With RPBE at r2SCAN's lattice, we obtain for the F(i)-B(Ga) associate in wurtzite GaN in P6_3mc (charge -1, C3v symmetry, local vibrational mode: the 3rd highest of 7, mostly of atoms other than the defect's F and B, 2-fold degenerate) a vibrational frequency in the harmonic approximation of 776 cm-1.